First-principles data

Calculations on the reaction Ru(tmm)(CO)3 → Ru(tmm)(CO)2* + CO (Ru(tmm)(CO)3 = tricarbonyl(trimethylenemethane)ruthenium) at a full inhibitor layer of pivalic acid (bound by tBuCOOH + OH* → C5H9O2* + H2O; 0.7 per nm²) on methylated amorphous SiO2 (a model of SiOCH), with 2.8 Si-CH3 and 1.4 OH per nm² (1.45 nm² cell, gas at 10 Pa) with transition-state theory on HSE06-D3(BJ)//r2SCAN+rVV10 (remark: not checked against measurements; a spectator ligand has slipped on or left its metal; from a constrained structure, not a true saddle; one patch of a glass that a learned potential made; the constraint may raise the top; the slab may have a lower form; the true top may be higher; with estimated vibrations) yield a log10 of the surface reaction rate constant relative to the adsorbed state, k in s⁻¹, T = 250 °C of -9.8.